Simulation summary

Q: What does r²SCAN give for polar orthorhombic (Pca21) Hf0.5Zr0.5O2 with Sr on 3.12% of the cation sites and compensating vacancies on 1.56% of the O sites ((111) film at +2% biaxial strain, one quasi-random Zr16Hf15SrO63 cell) (remark: not checked against measurements)?
A: The a is 5.323 Å, the unit-cell edge b is 5.101 Å and the unit-cell edge c is 5.134 Å.

Q: What does PBEsol give for polar orthorhombic ZrO$_2$ (space group 29) with cation-site Sr at 6.25% and compensating O vacancies on 3.12% of the O sublattice ((001) film at +2% biaxial strain, one quasi-random Zr30Sr2O62 cell) (remark: not checked against measurements)?
A: The a is 5.384 Å, the unit-cell edge b is 5.158 Å and the unit-cell edge c is 5.060 Å.

In the lab, GeTa3 (I-4) shows a = 10.36, c = 5.16 Å (high-temperature, Fe3P type).
Q: What does r²SCAN give for Ni3P-type GeTa$_3$?
A: The lattice constant a is 10.353 Å and the unit-cell edge length c is 5.159 Å.

Task: estimate the HSE06 result for wurtzite BeO containing 50 at.% zinc relative to total cations (stress-free, one quasi-random Be24Zn24O48 cell) (remark: not checked against measurements).
Answer: a 2.980 Å and unit-cell edge c 4.762 Å

Task: estimate the PBEsol result for layered hexagonal (held flat) AlN with Ca on 12.5% of the cation sites and Si on 12.5% of the cation sites (stress-free, one quasi-random Al36Ca6Si6N48 cell) (remark: not checked against measurements).
Answer: a 3.368 Å and unit-cell edge c 4.222 Å

Task: estimate the r²SCAN result for InLi$_2$Mg in Fm-3m.
Answer: lattice constant a 6.6768 Å

Q: What does r2SCAN+rVV10 give for polar orthorhombic (Pca2_1) Hf$_{0.5}$Zr$_{0.5}$O$_2$, Gd on 3.12% of cation sites, Ga on 3.12% of cation sites, compensating O vacancies on 1.56% of O sites (stress-free, one quasi-random Hf15Zr15GdGaO63 cell) (remark: not checked against measurements)?
A: The a is 5.246 Å, the unit-cell edge b is 5.050 Å and the unit-cell edge c is 5.079 Å.

Q: What does r2SCAN+rVV10 give for vacancy-compensated, anion-doped Pca2₁ ZrO$_2$ with N on 3.12% of anion sites and 1.56% of O sites empty ((001) film at -2% biaxial strain, Zr32O61N2 cell) (remark: not checked against measurements)?
A: The a is 5.161 Å, the unit-cell edge b is 4.963 Å and the unit-cell edge c is 5.172 Å.

Measurements on B2V3 (P4/mbm) find a = 5.746, c = 3.032 Å.
Task: estimate the RPBE result for B$_2$V$_3$ in P4/mbm.
Answer: lattice constant a 5.7586 Å and unit-cell edge length c 3.0363 Å

Q: What does LDA give for perovskite SrTiO$_3$ with 1 Sr replaced by Cd in a supercell of 4 formula units (stress-free, space group Amm2, pseudocubic axes a ≤ b ≤ c) (remark: not checked against measurements)?
A: The lattice constant a is 3.813 Å, the cell parameter along the b axis is 3.830 Å, the cell parameter along the c axis is 3.845 Å, the unit-cell volume per formula unit (V/Z) is 56.15 Å³ and the mean angle subtended at a shared anion by adjacent octahedral cations is 160.8 deg.

Q: What does r²SCAN give for polar orthorhombic (Pca21) ZrO2 with Dy on 12.5% of the cation sites and compensating vacancies on 3.12% of the O sites (stress-free, one quasi-random Zr28Dy4O62 cell) (remark: not checked against measurements; a more distorted form of the stress-free polar phase is lower)?
A: The a is 5.302 Å, the unit-cell edge b is 5.115 Å and the unit-cell edge c is 5.169 Å.

Task: estimate the r2SCAN+rVV10 result for polar orthorhombic (Pca21) ZrO2 with Sc on 6.25% of the cation sites and compensating vacancies on 1.56% of the O sites ((001) film at +1% biaxial strain, one quasi-random Zr30Sc2O63 cell) (remark: not checked against measurements).
Answer: a 5.313 Å, unit-cell edge b 5.111 Å and unit-cell edge c 5.063 Å